intergranular diffusion of Cu along the Σ9 (221)[1-10] symmetric tilt boundary in fcc Rh was studied in DFT (r2SCAN) (remark: this method missed its lab check), where its Q ∥ [1-10] (incl. any defect formation) equals 1.87 eV, its Q ∥ [11-4] (incl. any defect formation) equals 2.17 eV, its change in diffusion activation energy from bulk to boundary (direction of lowest activation energy) equals -1.57 eV and its effective boundary activation energy with segregation, Q_gb + E_seg, minus the bulk activation energy (lowest-Q direction) equals -1.70 eV.

diffusion of Sn along the Σ11 (113)[1-10] symmetric tilt GB in fcc Ir was studied in RPBE (remark: the same calculation in r2SCAN missed its lab check), where its Q ∥ [1-10] (incl. any defect formation) equals 2.37 eV, its Q ∥ [33-2] (incl. any defect formation) equals 3.27 eV, its change in diffusion activation energy from bulk to boundary (direction of lowest activation energy) equals -1.25 eV and its effective boundary activation energy with segregation, Q_gb + E_seg, minus the bulk activation energy (lowest-Q direction) equals -1.68 eV.

Within RPBE, Ni grain-boundary diffusion in the (10-12)[1-210] symmetric tilt GB of HCP Ru (remark: the same calculation in r2SCAN missed its lab check) is found to have a Q ∥ [1-210] (incl. any defect formation) of 3.69 eV and a Q ∥ [10-1-1] (incl. any defect formation) of 3.78 eV.